Computed values

TaN (P$\bar{6}$2m, hexagonal), bound P–vacancy pair, with the vacancy on the Ta site,, minimum-energy V_Ta site, P neighbors: 3 N by r²SCAN (remark: not checked against measurements; the small cell strains the interstitial, raising its energy; includes the vacancy's move to another kind of site) -> binding energy of interstitial P to the vacancy (positive if they attract, without zero-point energy) 3.62 eV, binding energy of interstitial P to the vacancy (positive if they attract, with zero-point energy) 3.64 eV